[rev-vdW-DF2] the reaction Ir(cyclo[CCH2CH2CHCHCH2CH2CH])* → Ir* + cyclo[CCH2CH2CHCHCH2CH2CH]* on Ir(111) precovered with 3.9 N per nm², 1.03 nm² cell (remark: a lower path may have been missed; DFT didn't follow the whole path; the saddle is mainly another motion than the bond's breaking): Ir-C distance in the transition state (breaking bond) = 3.22 Å, magnitude of the transition state's imaginary frequency (rigid slab) = 89 cm-1, net Bader charge on the adsorbate in the transition state = 0.02 e, zero-point correction to the forward barrier = -0.06 eV